Interstitial Sb (Sb_i) diffusion in beta-Si3N4 (path: the lowest for long-range travel along one line, charge +1) was studied in DFT-HSE06 (remark: not checked against measurements), where its lowest principal value of the elastic dipole difference, saddle point minus orientation-averaged ground state (positive = expansive) equals -1.2 eV, its ΔP2 (ΔP1 ≤ ΔP2 ≤ ΔP3), principal values of the saddle-point elastic dipole minus the orientation-averaged ground-state dipole, positive = expansive equals 0.3 eV and its max. principal value of the migration dipole tensor, transition state minus orientational average of the ground state (> 0 for expansion) equals 0.3 eV. Si migration by the interstitial mechanism in alpha-Al2O3 (space group R-3c) (path: the lowest for long-range travel, charge +4) was studied in DFT-PBEsol (remark: depends on the cell's size; a rival form or path lies close; not checked against measurements), where its lowest principal value of the elastic dipole difference, saddle point minus orientation-averaged ground state (positive = expansive) equals 0.9 eV, its ΔP2 (ΔP1 ≤ ΔP2 ≤ ΔP3), principal values of the saddle-point elastic dipole minus the orientation-averaged ground-state dipole, positive = expansive equals 8.6 eV and its max. principal value of the migration dipole tensor, transition state minus orientational average of the ground state (> 0 for expansion) equals 16.2 eV. Within RPBE, migration of the P_Si–V_Si pair in MnP-type NiSi (space group Pnma, #62) (path: the lowest for long-range travel) (remark: a rival form or path lies close; not checked against measurements) is found to have a lowest principal value of the elastic dipole difference, saddle point minus orientation-averaged ground state (positive = expansive) of 2.0 eV, a ΔP2 (ΔP1 ≤ ΔP2 ≤ ΔP3), principal values of the saddle-point elastic dipole minus the orientation-averaged ground-state dipole, positive = expansive of 6.1 eV and a max. principal value of the migration dipole tensor, transition state minus orientational average of the ground state (> 0 for expansion) of 8.0 eV. Interstitial Pt (Pt_i) diffusion in 4H-SiC (path: the lowest for long-range travel within one plane, charge +2) was studied in DFT-PBEsol (remark: a rival form or path lies close; not checked against measurements), where its lowest principal value of the elastic dipole difference, saddle point minus orientation-averaged ground state (positive = expansive) equals -11.0 eV, its ΔP2 (ΔP1 ≤ ΔP2 ≤ ΔP3), principal values of the saddle-point elastic dipole minus the orientation-averaged ground-state dipole, positive = expansive equals 2.6 eV and its max. principal value of the migration dipole tensor, transition state minus orientational average of the ground state (> 0 for expansion) equals 7.6 eV. Within DFT-HSE06, migration of the Ge_Y–V_Y pair in cubic Y2O3 (path: the lowest for long-range travel, charge -2) (remark: a rival form or path lies close; not checked against measurements) is found to have a lowest principal value of the elastic dipole difference, saddle point minus orientation-averaged ground state (positive = expansive) of -9.6 eV, a ΔP2 (ΔP1 ≤ ΔP2 ≤ ΔP3), principal values of the saddle-point elastic dipole minus the orientation-averaged ground-state dipole, positive = expansive of -0.6 eV and a max. principal value of the migration dipole tensor, transition state minus orientational average of the ground state (> 0 for expansion) of 5.5 eV. Within DFT-r2SCAN, Mg migration by the interstitial mechanism in β-Ga2O3 (space group C2/m) (path: the lowest for long-range travel along one line, charge +2) (remark: a rival form or path lies close; not checked against measurements) is found to have a lowest principal value of the elastic dipole difference, saddle point minus orientation-averaged ground state (positive = expansive) of -6.2 eV, a ΔP2 (ΔP1 ≤ ΔP2 ≤ ΔP3), principal values of the saddle-point elastic dipole minus the orientation-averaged ground-state dipole, positive = expansive of -2.6 eV and a max. principal value of the migration dipole tensor, transition state minus orientational average of the ground state (> 0 for expansion) of 0.0 eV. Pt migration by the vacancy mechanism in Al (space group Fm-3m) (path: the lowest for long-range travel, on Al's site, paired with a vacancy of Al) was studied in RPBE (remark: the same calculation in PBEsol missed its lab check), where its lowest principal value of the elastic dipole difference, saddle point minus orientation-averaged ground state (positive = expansive) equals 2.7 eV, its ΔP2 (ΔP1 ≤ ΔP2 ≤ ΔP3), principal values of the saddle-point elastic dipole minus the orientation-averaged ground-state dipole, positive = expansive equals 4.5 eV and its max. principal value of the migration dipole tensor, transition state minus orientational average of the ground state (> 0 for expansion) equals 5.8 eV. Si migration by the vacancy mechanism in rutile SnO2 (space group P42/mnm) (path: the lowest for long-range travel along one line, on Sn's site, paired with a vacancy of Sn, charge -4) was studied in DFT-PBEsol (remark: a rival form or path lies close; not checked against measurements), where its lowest principal value of the elastic dipole difference, saddle point minus orientation-averaged ground state (positive = expansive) equals -9.4 eV, its ΔP2 (ΔP1 ≤ ΔP2 ≤ ΔP3), principal values of the saddle-point elastic dipole minus the orientation-averaged ground-state dipole, positive = expansive equals 4.9 eV and its max. principal value of the migration dipole tensor, transition state minus orientational average of the ground state (> 0 for expansion) equals 9.7 eV. Migration of the In_B–V_B pair in BN (space group F-43m, #216) (path: the lowest for long-range travel, charge -3) was studied in DFT-PBEsol (remark: a rival form or path lies close; not checked against measurements), where its lowest principal value of the elastic dipole difference, saddle point minus orientation-averaged ground state (positive = expansive) equals -11.3 eV, its ΔP2 (ΔP1 ≤ ΔP2 ≤ ΔP3), principal values of the saddle-point elastic dipole minus the orientation-averaged ground-state dipole, positive = expansive equals -2.8 eV and its max. principal value of the migration dipole tensor, transition state minus orientational average of the ground state (> 0 for expansion) equals 16.5 eV. Within DFT-PBEsol, interstitial C (C_i) diffusion in fcc Pt (path: the lowest for long-range travel) (remark: this method missed its lab check) is found to have a lowest principal value of the elastic dipole difference, saddle point minus orientation-averaged ground state (positive = expansive) of -7.3 eV, a ΔP2 (ΔP1 ≤ ΔP2 ≤ ΔP3), principal values of the saddle-point elastic dipole minus the orientation-averaged ground-state dipole, positive = expansive of 3.8 eV and a max. principal value of the migration dipole tensor, transition state minus orientational average of the ground state (> 0 for expansion) of 3.8 eV. Interstitial Zn (Zn_i) diffusion in Cu2O (space group Pn-3m, #224) (path: the lowest for long-range travel, charge 0) was studied in DFT-r2SCAN (remark: a rival form or path lies close; not checked against measurements), where its lowest principal value of the elastic dipole difference, saddle point minus orientation-averaged ground state (positive = expansive) equals 0.0 eV, its ΔP2 (ΔP1 ≤ ΔP2 ≤ ΔP3), principal values of the saddle-point elastic dipole minus the orientation-averaged ground-state dipole, positive = expansive equals 3.2 eV and its max. principal value of the migration dipole tensor, transition state minus orientational average of the ground state (> 0 for expansion) equals 7.1 eV. Within DFT-r2SCAN, Ca migration by the interstitial mechanism in bixbyite In2O3 (space group Ia-3) (path: the lowest for long-range travel, charge +2) (remark: not checked against measurements) is found to have a lowest principal value of the elastic dipole difference, saddle point minus orientation-averaged ground state (positive = expansive) of -2.7 eV, a ΔP2 (ΔP1 ≤ ΔP2 ≤ ΔP3), principal values of the saddle-point elastic dipole minus the orientation-averaged ground-state dipole, positive = expansive of 6.8 eV and a max. principal value of the migration dipole tensor, transition state minus orientational average of the ground state (> 0 for expansion) of 15.0 eV. Ti migration by the interstitial mechanism in C (space group Fd-3m) (path: the lowest for long-range travel, charge 0) was studied in DFT-HSE06 (remark: the same calculation in r2SCAN missed its lab check), where its lowest principal value of the elastic dipole difference, saddle point minus orientation-averaged ground state (positive = expansive) equals -50.7 eV, its ΔP2 (ΔP1 ≤ ΔP2 ≤ ΔP3), principal values of the saddle-point elastic dipole minus the orientation-averaged ground-state dipole, positive = expansive equals 25.8 eV and its max. principal value of the migration dipole tensor, transition state minus orientational average of the ground state (> 0 for expansion) equals 25.8 eV. Within DFT-HSE06, interstitial C (C_i) diffusion in ferroelectric orthorhombic HfO2 (path: the lowest for long-range travel along one line, charge -2) (remark: a rival form or path lies close; not checked against measurements) is found to have a lowest principal value of the elastic dipole difference, saddle point minus orientation-averaged ground state (positive = expansive) of -2.0 eV, a ΔP2 (ΔP1 ≤ ΔP2 ≤ ΔP3), principal values of the saddle-point elastic dipole minus the orientation-averaged ground-state dipole, positive = expansive of 3.7 eV and a max. principal value of the migration dipole tensor, transition state minus orientational average of the ground state (> 0 for expansion) of 16.4 eV. Interstitial B (B_i) diffusion in alpha-Ti (space group P6_3/mmc, #194) (path: the lowest for long-range travel within one plane) was studied in DFT-PBEsol (remark: this method missed its lab check), where its lowest principal value of the elastic dipole difference, saddle point minus orientation-averaged ground state (positive = expansive) equals -11.9 eV, its ΔP2 (ΔP1 ≤ ΔP2 ≤ ΔP3), principal values of the saddle-point elastic dipole minus the orientation-averaged ground-state dipole, positive = expansive equals 2.9 eV and its max. principal value of the migration dipole tensor, transition state minus orientational average of the ground state (> 0 for expansion) equals 4.6 eV. Within DFT-PBEsol, interstitial Si (Si_i) diffusion in zinc blende GaAs (space group F-43m, #216) (path: the lowest for long-range travel, charge +2) (remark: the same calculation in r2SCAN missed its lab check) is found to have a lowest principal value of the elastic dipole difference, saddle point minus orientation-averaged ground state (positive = expansive) of -6.6 eV, a ΔP2 (ΔP1 ≤ ΔP2 ≤ ΔP3), principal values of the saddle-point elastic dipole minus the orientation-averaged ground-state dipole, positive = expansive of -1.1 eV and a max. principal value of the migration dipole tensor, transition state minus orientational average of the ground state (> 0 for expansion) of 13.1 eV. Within DFT-PBEsol, interstitial O (O_i) diffusion in W (space group Im-3m, #229) (path: the lowest for long-range travel) (remark: this method missed its lab check) is found to have a lowest principal value of the elastic dipole difference, saddle point minus orientation-averaged ground state (positive = expansive) of -10.0 eV, a ΔP2 (ΔP1 ≤ ΔP2 ≤ ΔP3), principal values of the saddle-point elastic dipole minus the orientation-averaged ground-state dipole, positive = expansive of -1.8 eV and a max. principal value of the migration dipole tensor, transition state minus orientational average of the ground state (> 0 for expansion) of 8.7 eV. Interstitial Sb (Sb_i) diffusion in w-AlN (path: the lowest for long-range travel within one plane, charge -1) was studied in DFT-r2SCAN (remark: depends on the cell's size; a rival form or path lies close; not checked against measurements), where its lowest principal value of the elastic dipole difference, saddle point minus orientation-averaged ground state (positive = expansive) equals -7.8 eV, its ΔP2 (ΔP1 ≤ ΔP2 ≤ ΔP3), principal values of the saddle-point elastic dipole minus the orientation-averaged ground-state dipole, positive = expansive equals -7.7 eV and its max. principal value of the migration dipole tensor, transition state minus orientational average of the ground state (> 0 for expansion) equals 21.8 eV. Within DD-r2SCAN, interstitial O (O_i) diffusion in diamond cubic Si (space group Fd-3m, #227) (path: the lowest for long-range travel, charge 0) (remark: the same calculation in r2SCAN missed its lab check) is found to have a lowest principal value of the elastic dipole difference, saddle point minus orientation-averaged ground state (positive = expansive) of -7.6 eV, a ΔP2 (ΔP1 ≤ ΔP2 ≤ ΔP3), principal values of the saddle-point elastic dipole minus the orientation-averaged ground-state dipole, positive = expansive of -4.0 eV and a max. principal value of the migration dipole tensor, transition state minus orientational average of the ground state (> 0 for expansion) of -1.3 eV. Within DFT-PBEsol, interstitial Si (Si_i) diffusion in m-ZrO2 (path: the lowest for long-range travel within one plane, charge +4) (remark: not checked against measurements) is found to have a lowest principal value of the elastic dipole difference, saddle point minus orientation-averaged ground state (positive = expansive) of -18.5 eV, a ΔP2 (ΔP1 ≤ ΔP2 ≤ ΔP3), principal values of the saddle-point elastic dipole minus the orientation-averaged ground-state dipole, positive = expansive of 4.5 eV and a max. principal value of the migration dipole tensor, transition state minus orientational average of the ground state (> 0 for expansion) of 14.6 eV. Within DFT-r2SCAN, interstitial H (H_i) diffusion in rock salt TiN (path: the lowest for long-range travel) (remark: a rival form or path lies close; not checked against measurements) is found to have a lowest principal value of the elastic dipole difference, saddle point minus orientation-averaged ground state (positive = expansive) of -0.1 eV, a ΔP2 (ΔP1 ≤ ΔP2 ≤ ΔP3), principal values of the saddle-point elastic dipole minus the orientation-averaged ground-state dipole, positive = expansive of 0.5 eV and a max. principal value of the migration dipole tensor, transition state minus orientational average of the ground state (> 0 for expansion) of 0.5 eV. Interstitial Cr (Cr_i) diffusion in ordered Hf0.5Zr0.5O2 (space group Pc, #7) (an ordered alloy, path: the lowest for long-range travel along one line, charge 0) was studied in DFT-HSE06 (remark: a change of spin could lower the barrier; a rival form or path lies close; the supercell may bias an open shell's anisotropy; not checked against measurements), where its lowest principal value of the elastic dipole difference, saddle point minus orientation-averaged ground state (positive = expansive) equals -1.7 eV, its ΔP2 (ΔP1 ≤ ΔP2 ≤ ΔP3), principal values of the saddle-point elastic dipole minus the orientation-averaged ground-state dipole, positive = expansive equals 7.4 eV and its max. principal value of the migration dipole tensor, transition state minus orientational average of the ground state (> 0 for expansion) equals 22.9 eV. Vacancy-mediated vanadium diffusion on the Cu sublattice in fcc Cu (path: the lowest for long-range travel) was studied in RPBE (remark: the same calculation in PBEsol missed its lab check), where its lowest principal value of the elastic dipole difference, saddle point minus orientation-averaged ground state (positive = expansive) equals -1.0 eV, its ΔP2 (ΔP1 ≤ ΔP2 ≤ ΔP3), principal values of the saddle-point elastic dipole minus the orientation-averaged ground-state dipole, positive = expansive equals 0.1 eV and its max. principal value of the migration dipole tensor, transition state minus orientational average of the ground state (> 0 for expansion) equals 5.2 eV. Fe migration by the interstitial mechanism in InGaZnO4 (space group P2/m) (with its cations ordered, path: the lowest for long-range travel along one line, charge +2) was studied in DFT-HSE06 (remark: a rival form or path lies close; the supercell may bias an open shell's anisotropy; not checked against measurements), where its lowest principal value of the elastic dipole difference, saddle point minus orientation-averaged ground state (positive = expansive) equals -4.6 eV, its ΔP2 (ΔP1 ≤ ΔP2 ≤ ΔP3), principal values of the saddle-point elastic dipole minus the orientation-averaged ground-state dipole, positive = expansive equals -2.7 eV and its max. principal value of the migration dipole tensor, transition state minus orientational average of the ground state (> 0 for expansion) equals -0.5 eV.